{"compound": "Cu", "space_group": "Fm-3m", "system": "cleavage through a sheet of Bi on Cu sites in the (111) plane, 18.09 Bi per nm² or 1 per primitive cell of the plane, neutral cell, cut between atomic planes 2.06 Å apart, with Bi on the relaxed surface after cleaving", "method": "DFT-r2SCAN", "Bader charge of Bi [e]": 0.03, "shortest Bi-Bi distance [Å]": 2.527, "height of Bi above the outermost host atom [Å]": 2.95}
{"compound": "TiAlN2", "space_group": "I41/amd", "system": "Bi on Al's site, an ordered alloy", "method": "DFT-r2SCAN", "Bader charge of Bi [e]": 1.61, "magnetic moment of Bi [μB]": 0, "relaxation volume [Å³]": 17.6, "shortest Bi-N distance [Å]": 2.23}